Computed values

Ni2Te (space group Cmcm) (on the lattice of Ni2Se) was studied in DFT-HSE06, where its calculated band gap Eg equals 0.00 eV.